Q: What does CCSD(T)//ωB97X-D3(BJ) give for the gas-phase dissociative electron attachment e⁻ + InF3(SMe2) → InF3⁻ + Me2S (remark: not checked against measurements)?
A: The thermochemical threshold energy at 0 K is -1.15 eV.

Task: estimate the B2GP-PLYP-D3(BJ)//ωB97X-D3(BJ) result for the gas-phase dissociative ionization e⁻ + SiEt(NMe2)2 → SiEt(NMe2) + NMe2⁺ (rearranged) + 2 e⁻ (remark: not checked against measurements).
Answer: thermochemical threshold energy at 0 K 8.02 eV

Task: estimate the ωB97M-V//ωB97X-D3(BJ) result for the gas-phase dissociative electron attachment e⁻ + Sb(OH)(OiPr)2 → Sb(OH)(OiPr) + OiPr⁻ (remark: not checked against measurements).
Answer: thermochemical threshold energy at 0 K 1.64 eV

Task: estimate the CCSD(T)//ωB97X-D3(BJ) result for the gas-phase dissociative ionization e⁻ + Ti(MeCp)H3 → TiH3⁺ (rearranged) + MeCp + 2 e⁻ (remark: not checked against measurements; a large triples correction).
Answer: thermochemical threshold energy at 0 K 11.53 eV

Task: estimate the CCSD(T)//ωB97X-D3(BJ) result for the gas-phase dissociative ionization e⁻ + Rh(NMe2)2 → Rh(NMe2) + NMe2⁺ (rearranged) + 2 e⁻ (remark: not checked against measurements).
Answer: thermochemical threshold energy at 0 K 8.71 eV

Task: estimate the PBE0-D3(BJ)//ωB97X-D3(BJ) result for the gas-phase dissociative ionization e⁻ + Zr(NH2)3(NMe2) → Zr(NH2)3 + NMe2⁺ (rearranged) + 2 e⁻ (remark: not checked against measurements).
Answer: thermochemical threshold energy at 0 K 9.47 eV

Task: estimate the ωB97M-V//ωB97X-D3(BJ) result for the gas-phase dissociative electron attachment e⁻ + YEt2(OH) → YEt(OH) + C2H5⁻ (remark: not checked against measurements).
Answer: thermochemical threshold energy at 0 K 3.01 eV

Task: estimate the B2GP-PLYP-D3(BJ)//ωB97X-D3(BJ) result for the gas-phase ion-pair formation e⁻ + RuH(hfac)(CO)2 → RuH(hfac)(CO)⁻ + CO⁺ + e⁻ (hfac: hexafluoroacetylacetonato) (remark: not checked against measurements).
Answer: thermochemical threshold energy at 0 K 14.00 eV

Task: estimate the r2SCAN-D4//ωB97X-D3(BJ) result for electron-impact dissociative attachment of TaF₄(NiPr₂) gas forming TaF₃(NiPr₂) and F⁻ (remark: not checked against measurements).
Answer: thermochemical threshold energy at 0 K 2.80 eV

Task: estimate the B2GP-PLYP-D3(BJ)//ωB97X-D3(BJ) result for the gas-phase dissociative ionization e⁻ + W(NMe2) → W + NMe2⁺ (rearranged) + 2 e⁻ (remark: not checked against measurements; includes a large, rough spin-orbit shift; a ground state's spin is unsure).
Answer: thermochemical threshold energy at 0 K 9.50 eV

Q: What does CCSD(T)//ωB97X-D3(BJ) give for the gas-phase ion-pair formation e⁻ + Si(NiPr2) → Si⁻ + NiPr2⁺ (rearranged) + e⁻ (remark: not checked against measurements)?
A: The thermochemical threshold energy at 0 K is 7.16 eV.

Task: estimate the B2GP-PLYP-D3(BJ)//ωB97X-D3(BJ) result for the gas-phase ion-pair formation e⁻ + As(NHMe)3 → As(NHMe)2⁻ + NHMe⁺ (rearranged) + e⁻ (remark: not checked against measurements).
Answer: thermochemical threshold energy at 0 K 7.95 eV

Q: What does B2GP-PLYP-D3(BJ)//ωB97X-D3(BJ) give for the gas-phase ion-pair formation e⁻ + W(CO)4(NMe3) → W(CO)4⁻ + NMe3⁺ + e⁻ (remark: not checked against measurements)?
A: The thermochemical threshold energy at 0 K is 7.68 eV.

Q: What does CCSD(T)//ωB97X-D3(BJ) give for the gas-phase dissociative electron attachment e⁻ + MoCpMe(CO) → MoMe(CO) + Cp⁻ (remark: not checked against measurements; some of this molecule's thresholds have a large triples correction; a ground state's spin is unsure)?
A: The thermochemical threshold energy at 0 K is 2.26 eV.

Task: estimate the PBE0-D3(BJ)//ωB97X-D3(BJ) result for the gas-phase ion-pair formation e⁻ + TeH(OtBu) → Te(OtBu)⁺ + H⁻ + e⁻ (remark: not checked against measurements).
Answer: thermochemical threshold energy at 0 K 9.82 eV

Task: estimate the B2GP-PLYP-D3(BJ)//ωB97X-D3(BJ) result for the gas-phase ion-pair formation e⁻ + Bi(NMe2)2 → Bi(NMe2)⁻ + NMe2⁺ (rearranged) + e⁻ (remark: not checked against measurements).
Answer: thermochemical threshold energy at 0 K 6.19 eV

Q: What does ωB97M-V//ωB97X-D3(BJ) give for the gas-phase ion-pair formation e⁻ + PtF(acac) → Pt(acac)⁺ + F⁻ + e⁻ (acac: acetylacetonato) (remark: not checked against measurements)?
A: The thermochemical threshold energy at 0 K is 8.14 eV.

Q: What does ωB97M-V//ωB97X-D3(BJ) give for the gas-phase dissociative ionization e⁻ + AsH(NEt2)2 → As(NEt2)2 + H⁺ + 2 e⁻ (remark: not checked against measurements)?
A: The thermochemical threshold energy at 0 K is 16.27 eV.

Q: What does PBE0-D3(BJ)//ωB97X-D3(BJ) give for the gas-phase dissociative electron attachment e⁻ + Nb(O)HEt2 → Nb(O)Et2⁻ (rearranged) + H (remark: not checked against measurements; a ground state's spin is unsure)?
A: The thermochemical threshold energy at 0 K is 2.38 eV.

Task: estimate the PBE0-D3(BJ)//ωB97X-D3(BJ) result for the gas-phase dissociative electron attachment e⁻ + WCl5(NEt2) → WCl5 + NEt2⁻ (remark: not checked against measurements).
Answer: thermochemical threshold energy at 0 K 1.50 eV

Q: What does CCSD(T)//ωB97X-D3(BJ) give for the gas-phase dissociative electron attachment e⁻ + Zr(vinyl)4 → Zr(vinyl)3 + C2H3⁻ (remark: not checked against measurements)?
A: The thermochemical threshold energy at 0 K is 2.60 eV.

Q: What does r2SCAN-D4//ωB97X-D3(BJ) give for the gas-phase ion-pair formation e⁻ + La(OH)(OEt)2 → La(OEt)2⁺ + OH⁻ + e⁻ (remark: not checked against measurements)?
A: The thermochemical threshold energy at 0 K is 8.09 eV.

Task: estimate the PBE0-D3(BJ)//ωB97X-D3(BJ) result for the gas-phase dissociative ionization e⁻ + MgCpCl → MgCl + Cp⁺ + 2 e⁻ (remark: not checked against measurements).
Answer: thermochemical threshold energy at 0 K 11.71 eV

Task: estimate the r2SCAN-D4//ωB97X-D3(BJ) result for the gas-phase dissociative electron attachment e⁻ + Co(CO)2(NO)(NCMe) → Co(CO)2(NCMe)⁻ + NO (NCMe: acetonitrile) (remark: not checked against measurements; the double hybrid and the other functionals disagree).
Answer: thermochemical threshold energy at 0 K 0.21 eV

Task: estimate the PBE0-D3(BJ)//ωB97X-D3(BJ) result for the gas-phase dissociative electron attachment e⁻ + BCl₂(hmds) → BCl₂ + hmds⁻ (hmds: bis(trimethylsilyl)amido) (remark: not checked against measurements).
Answer: thermochemical threshold energy at 0 K 3.02 eV

Q: What does ωB97M-V//ωB97X-D3(BJ) give for the gas-phase dissociative ionization e⁻ + BBr3(NHMe2) → BBr3 + HNMe2⁺ + 2 e⁻ (remark: not checked against measurements)?
A: The thermochemical threshold energy at 0 K is 9.67 eV.

Task: estimate the PBE0-D3(BJ)//ωB97X-D3(BJ) result for the gas-phase dissociative ionization e⁻ + Ga(OH)(Me-amd)2 → Ga(OH)(Me-amd) + Me-amd⁺ (rearranged) + 2 e⁻ (Me-amd: N,N'-dimethylacetamidinato) (remark: not checked against measurements).
Answer: thermochemical threshold energy at 0 K 11.77 eV

Task: estimate the CCSD(T)//ωB97X-D3(BJ) result for the gas-phase dissociative ionization e⁻ + Ag(Me-amd) → Ag⁺ + Me-amd + 2 e⁻ (Me-amd: N,N'-dimethylacetamidinato) (remark: not checked against measurements).
Answer: thermochemical threshold energy at 0 K 9.58 eV

Task: estimate the r2SCAN-D4//ωB97X-D3(BJ) result for the gas-phase dissociative electron attachment e⁻ + Co(C2Me2)(CO)2(NO) → Co(C2Me2)(CO)2⁻ + NO (C2Me2: 2-butyne) (remark: not checked against measurements; the double hybrid and the other functionals disagree).
Answer: thermochemical threshold energy at 0 K -0.10 eV

Q: What does PBE0-D3(BJ)//ωB97X-D3(BJ) give for electron-impact ion-pair formation from gas-phase Cr(C₂H₄)(CO)₅ producing Cr(C₂H₄)(CO)₄⁻ and CO⁺ (remark: not checked against measurements)?
A: The thermochemical threshold energy at 0 K is 13.81 eV.

Q: What does CCSD(T)//ωB97X-D3(BJ) give for the gas-phase dissociative electron attachment e⁻ + La(OMe)3 → La(OMe)2 + OCH3⁻ (remark: not checked against measurements)?
A: The thermochemical threshold energy at 0 K is 3.11 eV.

Task: estimate the CCSD(T)//ωB97X-D3(BJ) result for the gas-phase dissociative ionization e⁻ + Mg(SMe)2 → Mg(SMe) + SMe⁺ (rearranged) + 2 e⁻ (remark: not checked against measurements).
Answer: thermochemical threshold energy at 0 K 11.11 eV